HfBe13 (Fm-3c): calculated and measured properties

Density. Measurements give 3.93 g/cm³ (cubic, theoretical density) and 3.92 g/cm³ (X-ray density). Calculations give 3.99 g/cm³ with DFT-r2SCAN.